crystal & system & functional & remark & ΔE of ligand uptake [eV] \\
\hline
a-HfO$_{2}$ surface, F surface density 6.7 nm⁻² & reaction Hf* + F* + SiH4(g) → HfH* + SiH3F(g) at a top Hf atom (originally bonded to 5 F and 1 O), simulation cell with a 1.19 nm² cross-section parallel to the surface & RPBE//r²SCAN+rVV10 & not checked against measurements; one patch of a glass that a learned potential made; the surface is metastable, as it has a lower form & 0.80 \\
HfF4(100) with one added HfF4 unit & reaction HfCl3* + F* + SiCl4(g) → HfCl4* + SiFCl3(g) at the added Hf atom (originally bonded to 6 F), 1.52 nm² cell & RPBE//r²SCAN+rVV10 & not checked against measurements; a state may be metastable & -0.09 \\
fluorinated ($\bar{1}$11) facet of m-HfO$_{2}$ carrying 18.3 F per square nanometre & reaction Hf(NH3)* + NH3(g) → Hf(NH3)2* at a top Hf atom (originally bonded to already come out onto the surface, 6.3 Å from its site, and has 6 F), rebuilt surface geometry, in-plane cell area 1.31 nm² & rev-vdW-DF2//r²SCAN+rVV10 & not checked against measurements; the surface has many rebuilt forms, and lower ones may exist; the surface is metastable, as it has a lower form & -1.48 \\
HfF$_{4}$ surface with (100) orientation & reaction Hf(CH3COO)* + F* + CH3COOH(g) → Hf(CH3COO)2* + HF(g) at a top Hf atom (originally bonded to 6 F), simulation cell with a 1.52 nm² cross-section parallel to the surface & r²SCAN+rVV10 & not checked against measurements & -0.53 \\
amorphous Al$_{2}$O$_{3}$ with an unpassivated surface & reaction Al(acac)2* + Hacac(g) → Al(acac)3* + H* (on O) at a top Al atom (originally bonded to 3 O), simulation cell with a 1.11 nm² cross-section parallel to the surface & ωB97M-V//r²SCAN+rVV10 & not checked against measurements; a state may be metastable; crowded by its periodic images; one patch of a glass that a learned potential made & -1.40 \\
fluorinated ($\bar{1}$11) facet of m-ZrO$_{2}$ carrying 18.0 F per square nanometre & reaction Zr* + F* + H(Me2amd)(g) → Zr(Me2amd)* + HF(g) (Me2amd = N,N'-dimethylacetamidinate) at a top Zr atom (originally bonded to already come out onto the surface, 6.4 Å from its site, and has 6 F), rebuilt surface geometry, in-plane cell area 1.33 nm² & ωB97M-V//r²SCAN+rVV10 & not checked against measurements; includes a rearrangement of the surface; the surface has many rebuilt forms, and lower ones may exist; the surface is metastable, as it has a lower form & -0.30 \\
a-GaF$_{3}$ & reaction Ga(acac)* + F* + Hacac(g) → Ga(acac)2* + HF(g) at a top Ga atom (originally bonded to 5 F), simulation cell with a 1.39 nm² cross-section parallel to the surface & r²SCAN+rVV10 & not checked against measurements; a state may be metastable; one site of one small amorphous model & -0.31 \\
α-AlF$_{3}$(01$\bar{1}$2) at its fivefold-coordinated site & reaction Al* + PMe3(g) → Al(PMe3)* at a top Al atom (originally bonded to 5 F), simulation cell with a 1.92 nm² cross-section parallel to the surface & r²SCAN+rVV10 & not checked against measurements & -2.17 \\
SrF$_{2}$ surface with (111) orientation & reaction Sr* + F* + Hacac(g) → Sr(acac)* + HF(g) at a top Sr atom (originally bonded to 7 F), simulation cell with a 1.29 nm² cross-section parallel to the surface & HSE06-D3(BJ)//r²SCAN+rVV10 & not checked against measurements & 0.33 \\
LaF$_{3}$ surface with (0001) orientation & reaction La* + F* + Hacnac(g) → La(acnac)* + HF(g) (acnac = 4-iminopent-2-en-2-olate) at a top La atom (originally bonded to 9 F), simulation cell with a 1.33 nm² cross-section parallel to the surface & HSE06-D3(BJ)//r²SCAN+rVV10 & not checked against measurements & 0.10 \\
a-AlOF & reaction Al(CH3)* + F* + Al(CH3)3(g) → Al(CH3)2* + AlF(CH3)2(g) at a top Al atom (originally bonded to 4 F and 2 O), rebuilt surface geometry, in-plane cell area 1.39 nm² & r²SCAN+rVV10 & not checked against measurements; a state may be metastable; one site of one small amorphous model & 0.83 \\
fluorine-passivated β-Ga$_{2}$O$_{3}$(010) with 11.6 fluorine atoms per nm² & reaction Ga* + F* + Zn(C2H5)2(g) → Ga(C2H5)* + ZnF(C2H5)(g) at a top Ga atom (originally bonded to 3 F and 2 O), simulation cell with a 1.37 nm² cross-section parallel to the surface & rev-vdW-DF2//r²SCAN+rVV10 & not checked against measurements; the surface is metastable, as it has a lower form & -0.53 \\